Computed values

r²SCAN gives the (100) surface of Ca2CuO2Cl2 in I4/mmm (3.8 Å film) a surface energy σ of 0.71 J m-2.

PBEsol predicts that the (11-20) surface of BaOsF6 in R-3m (7.5 Å film) has a surface energy σ of 0.20 J m-2.

r²SCAN predicts that the (100) facet of MgSc$_2$Pt$_2$ in P4/mbm (7.5 Å thick film) has a surface energy σ of 1.60 J m-2.

HSE06 predicts that the (110) facet of BaPo in Fm$\bar{3}$m (5.0 Å thick film) has a surface energy σ of 0.40 J m-2.

PBEsol predicts that the (10$\bar{1}$1) facet of Cu$_2$Sb$_3$ in R$\bar{3}$c (8.4 Å thick film) has a surface energy σ of 0.67 J m-2.

mBEEF predicts that the (111) facet of Cs$_2$TcBr$_6$ in Fm$\bar{3}$m (12.1 Å thick film) has a surface energy σ of 0.10 J m-2.

r²SCAN gives the (11-20) surface of YH2Cl in P6/mmm (7.6 Å film) a surface energy σ of 0.54 J m-2.

PBEsol predicts that the (100) surface of SrSeO3 in P21/m (12.6 Å film) has a surface energy σ of 0.62 J m-2.

HSE06 gives the (10$\bar{1}$0) facet of Y$_3$RhGa$_3$Sn$_2$ in P$\bar{6}$2m (18.6 Å thick film) (remark: doubtful: it includes the strain energy of another functional's geometry) a surface energy σ of 0.90 J m-2.

HISS predicts that the (110) facet of TaRu$_5$Si$_4$ in P4/mmm (6.2 Å thick film) (remark: doubtful: it includes the strain energy of another functional's geometry) has a surface energy σ of 2.32 J m-2.

PET-OMAD-S (machine-learned potential) predicts that the (001) facet of ordered Ga$_{0.5}$Al$_{0.5}$P in P2$_1$/m (19.3 Å thick film) has a surface energy σ of 0.51 J m-2.

PBEsol gives the (001) surface of TiAu2Zn2 in Cmcm (4.3 Å film) a surface energy σ of 1.23 J m-2.